Calculated properties

1L-NbOI₂ (NbOI₂-type), at +2% strain along the halogen-bridged axis with the other axis held, relaxed from a polar start by r2SCAN (remark: not checked against measurements) => cell length along the metal-oxygen chain axis 3.916 Å, lattice constant along the direction of the halogen bridges 7.701 Å, thickness between the outermost atomic planes 4.55 Å, metal dimerization, long minus short metal-metal distance across the halogen bridges 1.307 Å, 2D in-plane polarisation 131 pC/m, effective charge per metal atom averaged over the polar displacement 9.3 e